Simulation summary

compound & symmetry & system & functional & remark & result \\
\hline
monoclinic Hf2CN & C2, no. 5 & - & PBE & - & density of states within about 0.4 eV of the Fermi level 0.218 states/eV per atom \\
monoclinic ordered Ta0.5Nb0.5Al3 & C2/m, no. 12 & neutral tantalum on the aluminum site (next to 8 Al, 3 Nb and 1 Ta), supercell of 24 atoms & PBE & - & density of states within about 0.4 eV of the Fermi level 0.323 states/eV per atom \\
hexagonal TaMoSe4 & P-6m2, no. 187 & - & SCAN & - & density of states within about 0.4 eV of the Fermi level 0.344 states/eV per atom \\
Pt2CuAl2 & P3m1 & Co substituting for Pt (next to 5 Al, 3 Cu and 3 Pt), 1 in 12 & PBEsol & - & density of states within about 0.4 eV of the Fermi level 0.462 states/eV per atom \\
IrRh2 & P-3m1 & under -1.6% of biaxial strain in the (0001) plane ({111} on the underlying cubic axes) & PBEsol & - & density of states within about 0.4 eV of the Fermi level 1.188 states/eV per atom \\
trigonal Ge2SiC & P3m1, no. 156 & manganese atom occupying a silicon lattice site (next to 4 C), sublattice concentration 1/8 & LDA & - & density of states within about 0.4 eV of the Fermi level 0.180 states/eV per atom; spin polarisation near the Fermi level 11.87 %; net spin moment of the cell 4.372 μB; largest spin moment on one atom 3.538 μB \\
orthorhombic YAlSi & Cmcm, no. 63 & neutral yttrium on the aluminum site, supercell of 36 atoms & PBEsol & - & density of states within about 0.4 eV of the Fermi level 0.373 states/eV per atom \\
tetragonal NbZrO4 & P-4m2, no. 115 & indium atom occupying a niobium lattice site, (001)-oriented, in-plane biaxial strain of -2.4%, 1 of 4 sites doped & PBEsol & doubtful & density of states within about 0.4 eV of the Fermi level 0.287 states/eV per atom \\
tetragonal HfWO4 & P4/mmm, no. 123 & neutral tungsten on the hafnium site, supercell of 24 atoms & PBEsol & - & density of states within about 0.4 eV of the Fermi level 0.790 states/eV per atom \\
pyrite-type rhodium ditelluride & - & neutral rhodium on the tellurium site, supercell of 24 atoms & r²SCAN & - & density of states within about 0.4 eV of the Fermi level 0.628 states/eV per atom \\
tetragonal TiHfCN & P4/mmm, no. 123 & neutral vacancy on the nitrogen sublattice, supercell of 32 atoms & PBEsol & - & density of states within about 0.4 eV of the Fermi level 0.269 states/eV per atom \\
HfZrN2 & P-1 & neutral N vacancy (next to 2 Hf and 4 Zr), 32-atom cell & rev-vdW-DF2 & - & density of states within about 0.4 eV of the Fermi level 0.332 states/eV per atom \\